Computed values

Task: estimate the r2SCAN+rVV10 result for the reaction AlMe3 → AlMe2* + Me* (AlMe3 = trimethylaluminium) at a full inhibitor layer of (dimethylamino)trimethylsilane (bound by SiMe3(NMe2) → SiC5H14N* + ½ H2; 1.9 per nm²) on clean Ru(0001) surface (in-plane cell area 1.57 nm²) (remark: not checked against measurements; from a constrained structure, not a true saddle; other bonds change too; the inhibitors move aside, over an unknown barrier; the top may be a constrained point on the way into the layer).
Answer: transition-state energy (relative to the separated reactants) -0.33 eV

Q: What does PBE0-D3(BJ) give for gaseous [MoEt5]2 (remark: a ground state's spin is unsure)?
A: The shortest Mo-C distance (centre to ligand) is 2.117 Å, the longest Mo-C distance (centre to ligand) is 2.143 Å, the intrinsic atomic orbital charge on the central Mo is 1.12 e, the Bader charge on the central Mo is 1.63 e and the distance between the two central atoms is 5.056 Å.

Q: What does r2SCAN + Landauer transport give for the S-doped Σ9 (221)[1-10] symmetric tilt grain boundary in fcc Rh (interstitial site, solute coverage 4.62 atoms/nm²) (remark: this method missed its lab check on pure metals' clean boundaries; may not be converged)?
A: The specific resistance added to the clean boundary's is 0.099 fΩ m², the specific resistance is 0.504 fΩ m², the mean electron reflection probability is 53.2 % and the Landauer conductance per area is 1.056 ×10¹⁵ S/m².

Q: What does B3LYP-D4/C-PCM with no outer waters give for [Sc(OH)4(H2O)2]− in water (six-coordinate, distorted octahedral, singlet spin state)?
A: The O-H bond length of the most positive H is 0.970 Å, the zero-point energy is 248.6 kJ/mol and the coordination number of Sc is 6.